DFT results

[G0W0 with spin-orbit coupling] triclinic Ta5Mg2Li6Sb5O30 [No. 1]: calculated bandgap = 5.4 eV
[r2SCAN] tetragonal Mn2ThGe2 [No. 139]: calculated bandgap = 0.0 eV